Calculated properties

La4SnAsS2 (P2/m), neutral La vacancy (next to 1 As, 3 S and 2 Sn), 32-atom cell, from the pure elements
functional: MACE-MPA-0 (machine-learned potential)
formation energy: 3.31 eV

trigonal Ba1 Cu2 Ge1 S4 (P3121, no. 152), neutral S vacancy (site 2 of 2), 24-atom supercell, referenced to the pure elements
functional: BEEF-vdW
remark: doubtful: it includes the strain energy of another functional's geometry
formation energy: 1.69 eV

Nb1 S8 Sn3, neutral Sn vacancy (site 2 of 2) in a sheet, 36-atom supercell, referenced to the pure elements
functional: SOGGA
remark: doubtful: it includes the strain energy of another functional's geometry
formation energy: 4.72 eV

tetragonal Mg5 O6 Zn1 (P4/mmm, no. 123), neutral Zn on the Mg site (site 1 of 3), 48-atom supercell, referenced to the pure elements
functional: r2SCAN+D3(BJ)
formation energy: 2.94 eV

triclinic Ga3 N5 Sr3 (P-1, no. 2), neutral Sr vacancy (site 3 of 3), 44-atom supercell, referenced to the pure elements
functional: PET-OMat-S (machine-learned potential)
formation energy: 4.18 eV

Ag3Cu (P4/mmm), neutral Ag vacancy (site 1 of 4), 32-atom cell, Cu-rich
functional: vdW-DF3-opt2
remark: doubtful: it includes the strain energy of another functional's geometry
formation energy: 1.26 eV

tetragonal Mg5 Pd1 (P4/mmm, no. 123), neutral Mg on the Pd site, in the palladium-rich limit, using a cell of 24 atoms
functional: vdW-DF-cx
remark: doubtful: it includes the strain energy of another functional's geometry
formation energy: 2.13 eV

fluorite CeO2, neutral O vacancy, in the oxygen-rich limit, using a cell of 48 atoms
functional: DFT (PBEsol)
formation energy: 3.61 eV